Computed values

A vacancy–H defect pair (V_{O}–Hᵢ) in bixbyite indium oxide was studied in HSE (remark: the atom fills the vacancy), where its transition level above valence band (+3/+1) equals 2.02 eV and its transition level below conduction band (+3/+1) equals 0.58 eV.
Within r2SCAN+rVV10 with HSE06 band edges, N at the S position in molybdenum sulfide selenide (MoSeS) in P3̄m1 (in the growth environment that most promotes this defect) is found to have a formation energy with Fermi level in mid gap of 1.22 eV.
N on Ga's site in Zn2GaPN4 in I-4 (in equilibrium with the phases into which the crystal would decompose) was studied in r2SCAN with HSE06 band edges, where its formation energy with Fermi level at valence band top (charge +2) equals 6.32 eV, its formation energy with Fermi level at valence band top (charge +1) equals 7.04 eV, its formation energy with Fermi level at valence band top (charge 0) equals 8.33 eV, its formation energy with Fermi level at valence band top (charge -1) equals 10.63 eV and its formation energy with Fermi level at valence band top (charge -2) equals 14.20 eV.
Within HSE, N at the O position in low quartz (silica) (remark: shallow levels aren't counted) is found to have a highest stable charge of 1 e and a lowest stable charge of -1 e.
A K-on-Er antisite defect in Er₃K₄O₈Sc in R3̄m (in the growth environment that most promotes this defect) was studied in r2SCAN with HSE06 band edges (remark: further charges may be stable), where its formation energy with Fermi level at valence band top (charge -1) equals 3.71 eV and its formation energy with Fermi level at valence band top (charge -2) equals 5.43 eV.
The (111) facet of FeSi-type AlPd (terminated by a half layer of Al over Pd and, on the other side, terminated by a half layer of Al over 3 Pd) was studied in r²SCAN, where its mean surface energy equals 1.83 J/m² and its mean tensile surface stress averaged over directions equals 1.0 N/m.
Within r2SCAN+rVV10 with HSE06 band edges, Pt on Mo's site in 2H-MoS2 in P63/mmc is found to have a transition level above valence band (+1/0) of 0.14 eV, a transition level below conduction band (+1/0) of 1.33 eV, a transition level above valence band (0/-1) of 0.72 eV, a transition level below conduction band (0/-1) of 0.76 eV, a transition level above valence band (-1/-2) of 1.34 eV and a transition level below conduction band (-1/-2) of 0.13 eV.
Within r²SCAN, a Ga–Sc defect pair (Ga_{Hf}–Sc_{Hf}) in ordered Hf₀.₅Zr₀.₅O₂ in Pc (ordered mixed crystal) (remark: the host may rearrange around Ga_Hf–Sc_Hf(0)) is found to have a transition level above valence band (0/-2) of 0.45 eV.